Calculated properties

| Crystal | Functional | Result |
|---|---|---|
| AlGaAs2(001) [P-4m2] [zincblende (100)] deposited on NaN3(01-12) [R-3m] | r²SCAN+rVV10 | work of separation per unit area 0.37 J/m²; shortest interfacial contact distance 2.19 Å; dipole potential step across the interface 1.55 eV |
| CoAl(110) on TiB(210) (FeB structure) | r²SCAN+rVV10 | interface separation energy 4.50 J/m²; effective work of adhesion min(W_sep, 2γ_metal) 4.50 J/m²; angle of contact 47 °; equilibrium interface separation deq 1.59 Å |